Formula, Space group, System, Functional, Remark, Density of electronic states g(E) within roughly 0.2 eV on either side of the Fermi level [states/eV per atom]
In₂SbBi, P2₁/m, -, LDA, doubtful, 0.268
hafnium ditelluride, P3̄m1, "two-dimensional structure, 1-layer slab", vdW-DF-cx, -, 0.296